Computed values

Ir(EtCp) adsorbed on Ir(100)
functional: rev-vdW-DF2
remark: this method missed its lab check
formation energy (against Ir(s), CH4(g) and H2(g)): 4.77 eV